{"compound": "YSc₂GaO", "space_group": "P4/mmm", "method": "DFT (r2SCAN)", "V/N [Å3/atom]": 18}
{"compound": "CoRuAs₆", "space_group": "C2/m", "method": "DFT (r2SCAN)", "V/N [Å3/atom]": 18}
{"compound": "PaI₃Cl", "space_group": "C2/m", "method": "r²SCAN+rVV10", "V/N [Å3/atom]": 42}
{"compound": "SrAg₂SnSi", "space_group": "I4mm", "method": "DFT (r2SCAN)", "V/N [Å3/atom]": 23}
{"compound": "Ta₂NbPt₃", "space_group": "Pmma", "method": "DFT (r2SCAN)", "V/N [Å3/atom]": 16}
{"compound": "Nb₃Fe₈Ir", "space_group": "R3m", "method": "DFT (r2SCAN)", "V/N [Å3/atom]": 13}
{"compound": "Ag₆InGa₂", "space_group": "P1̄", "method": "DFT (r2SCAN)", "V/N [Å3/atom]": 18}
{"compound": "Sc6GeAs3P2", "space_group": "C2/m", "method": "DFT (r2SCAN)", "V/N [Å3/atom]": 20}